Simulation summary

Formula & Space group & Method & Stiffness matrix element C46 [GPa] \\
\hline
monoclinic Sr₂LaBiO₆ & C2/m & r²SCAN & -9.6 \\